DFT results

[HISS] missing O atom with H added, near the boundary of amorphous ZrO2 on amorphous Al2O3, 0.6 Å into the amorphous ZrO2 from interface 1 (remark: one site in one model; the passivant doesn't stay bonded at the defect; a nearby site is lower; a lower state of another sort isn't counted; includes a wider rearrangement of the stack; its depth differs with its charge; the same calculation in HSE06 missed its lab check): transition level above valence band of amorphous ZrO2 (+3/+1) = 3.56 eV